DFT results

[PBEsol+SOC] cubic V4SnTe8 in F-43m, No. 216: N(E) within ~0.4 eV of EF = 0.562 states/eV per atom, max. atomic spin moment ms = 1.053 Bohr magnetons, maximum absolute m_orb over all atomic sites = 0.003 Bohr magnetons
[DFT (PBEsol)] rhombohedral In2Al3P2Sb3 in R3m, No. 160, constrained to the In2Al3As2Sb3 lattice: calculated band gap = 0.00 eV
[r2SCAN meta-GGA] hexagonal Ru6GeSi2 in P-62m, No. 189: formation energy per atom = -0.19 eV atom⁻¹
[r2SCAN meta-GGA] cubic Nb3Co in Pm-3n, No. 223: K0 = 203 GPa
[DFT (PBEsol)] trigonal BeZn5S3Te3 in P3m1, No. 156: C33 = 130.9 GPa, C44 = 23.45 GPa, Voigt-Reuss-Hill Poisson ratio ν_VRH = 0.295, speed of sound (longitudinal, polycrystalline) = 4.499 km/s, polycrystalline shear wave velocity = 2.426 km/s, θD^el = 285.7 K
[SevenNet-l3i5 (machine-learned potential)] trigonal CdPbTeO6 in P312, No. 149 (remark: without LO-TO splitting): ω_max(Γ) = 615 cm-1
[HSE06 hybrid DFT] Mg3GaN3 in P4/mmm: calculated band gap = 0.00 eV
[optB88-vdW] MgZrTiO5 in Cmc21: calculated band gap = 3.29 eV
[HSE12s] cubic GeP2 in Pa-3, No. 205: N(E) within ~0.4 eV of EF = 0.166 states/eV per atom
[PET-OMat-S (machine-learned potential)] tetragonal YAg4Zn2 in I4/mmm, No. 139: formation energy per atom = -0.22 eV atom⁻¹
[DFT (PBEsol)] orthorhombic NbVNi4 in Cmmm, No. 65 (remark: doubtful: it relaxed to a cell whose proportions differ from the given one's by over 8%): N(E) within ~0.4 eV of EF = 0.743 states/eV per atom, highest Gamma-point phonon wavenumber of the calculated cell = 281.5 cm-1, ΔE_mix vs. I4/mmm NbNi2 and I4/mmm VNi2 = 18.65 meV per atom
[r2SCAN meta-GGA] NaCl-type SrO, pressurized to 4 GPa (remark: doubtful): harmonic mean of the directional hole effective masses = 0.860 m_0
[r2SCAN meta-GGA] monoclinic BaSrCaB2O6 in Cm, No. 8: average distance d_avg from Ba to the 13 nearest atoms = 2.924 Å, average distance d_avg from Sr to the 13 nearest atoms = 2.878 Å
[DFT (PBEsol)] trigonal CsRb2Br3 in P-3m1, No. 164: CBM effective mass = 0.36 m_0
[r2SCAN+D3(BJ)] Sr2H4SeS3 in Cm: nearest-neighbor distance averaged over S atoms = 1.342 Å, nearest-neighbor distance averaged over Se atoms = 1.459 Å
[DFT (PBEsol)] cubic BeRu3Ti4 in Im-3m, No. 229: speed of sound (longitudinal, polycrystalline) = 6.799 km/s, polycrystalline shear wave velocity = 3.754 km/s, θD^el = 518.8 K
[DFT (PBEsol)] Cs4Cu4Te3Se in Cm: V/N = 39.2 Å³/atom
[DFT-LDA] rhombohedral GaAlB2N4 in R3m, No. 160, +2% (0001) biaxial strain: calculated minimum vertical band gap = 3.801 eV
[MACE-MPA-0 (machine-learned potential)] tetragonal CuNi2Si in P4/mmm, No. 123: formation energy per atom = -0.32 eV atom⁻¹
[r2SCAN meta-GGA] Ga4CO4 in I-4, +0.5% uniaxial strain along [110]: lowest zone-center optical phonon frequency (negative if imaginary) = 158.0 cm-1, mean clamped-ion dielectric constant = 4.090, static refractive index n(0) averaged over directions = 2.022
[r2SCAN meta-GGA] TaMo3Au2 in Amm2: V/N = 16.5 Å³/atom
[PET-OMat-S+D3(BJ) (machine-learned potential)] orthorhombic AlAsO4 in Cmmm, No. 65: θD^el = 839.3 K
[PET-OMat-S+D3(BJ) (machine-learned potential)] monoclinic IBrCl2 in Cm, No. 8 (remark: doubtful: this method may have relaxed the cell to another structure than the given one): highest Gamma-point phonon wavenumber of the calculated cell = 290.2 cm-1
[r2SCAN+SOC] monoclinic InAl2GaBAs5 in Cm, No. 8: formation energy per atom = -0.33 eV atom⁻¹
[DFT (PBEsol)] tetragonal YGa2Ge2 in I4/mmm, No. 139 (remark: without LO-TO splitting): ω_max(Γ) = 234 cm-1
[DFT-LDA] MoMnFeAl in P4mm, +1.2% biaxial strain in the (100) plane: V/N = 12.1 Å³/atom
[DFT (PBEsol)] trigonal CsRbLiInH6 in P3m1, No. 156, -1.6% (0001) biaxial strain (remark: without LO-TO splitting): ω_max(Γ) = 1338 cm-1
[DFT (PBEsol)] cubic CdHe2TiF6 in Fm-3m, No. 225 (remark: without LO-TO splitting): ω_max(Γ) = 653 cm-1
[DFT (PBEsol)] cubic SrPt4In in F-43m, No. 216: V/N = 18.5 Å³/atom
[r2SCAN+rVV10] tetragonal Mg4PdTl in I422, No. 97: formation energy per atom = -0.20 eV atom⁻¹
[DFT (PBEsol)] tetragonal YAu4Ag2 in I4/mmm, No. 139: K0 = 129 GPa
[r2SCAN meta-GGA] orthorhombic Ta2TiC3 in Immm, No. 71: λe-ph = 0.620, conduction-electron mean free path at 300 K = 5.413 nm